Simulation summary

We ran PBEsol+SOC on Co₂TlSe₂ in I4/mmm and found that its calculated energy band gap is 0.00 eV.